{"formula": "clean TiN(100)", "case": "one impact of a neutral 50 eV Ar atom, at normal incidence, trajectory 1.08 Å from the outermost N and 1.12 Å from Ti lying 0.2 Å below the top, 0 K substrate, depths referenced to the uppermost host atom, positive downward, negative above it", "xc": "r2SCAN molecular dynamics", "remark": "one trajectory, not a mean", "kinetic energy of the slab (at 31.8 fs) [eV]": 21.17, "kinetic energy of the slab (at 97.5 fs) [eV]": 15.05, "kinetic energy of the slab (at 138 fs) [eV]": 16.74, "kinetic energy of the slab (at 160.3 fs) [eV]": 14.99, "kinetic energy of the slab (at 194.3 fs) [eV]": 12.85, "kinetic energy of the slab (at 236.7 fs) [eV]": 12.14}
{"formula": "V_Ga near the Al2O3/In0.5Ga0.5As(110) interface", "case": "IF 1, upper (110) In0.5Ga0.5As face against Al2O3, depth 5.0 Å in In0.5Ga0.5As, NN: 4 As", "xc": "HSE06", "remark": "one site in one model; shallow levels aren't counted; includes a wider rearrangement of the stack; the defect moves or rebonds away from this site", "stable charge with the Fermi level at the VBM of In0.5Ga0.5As [e]": 1, "stable charge with the Fermi level at the CBM of In0.5Ga0.5As [e]": -3}
{"formula": "a-In–Ga–Zn–O with cation ratio In:Ga:Zn = 3:2:1", "case": "Zn atom (bonded to 4 O; 3.53 Å from the defect) at an O vacancy (charge +2; the missing O was bonded to 1 In and 2 Ga; nearest metals In at 2.3 Å, Ga at 2.3 Å, Ga at 2.4 Å, In at 2.9 Å and In at 3.4 Å)", "xc": "LAK on r2SCAN geometries", "remark": "such values missed their lab check; a learned potential made the glass; includes a lasting rearrangement of the glass", "quadrupole coupling C_Q of ⁶⁷Zn [MHz]": 23.7}
{"formula": "cubic AlRu", "sg": "Pm-3m, No. 221", "case": "substitutional-interstitial Ti-N pair (Ti on the Al site), CsCl-type structure, 108-site supercell, separation 4.51 Å, 1 shared host neighbour, N with 2 Al and 4 Ru neighbours", "xc": "r²SCAN", "remark": "not checked against measurements", "binding energy (positive if they attract) [eV]": -0.004}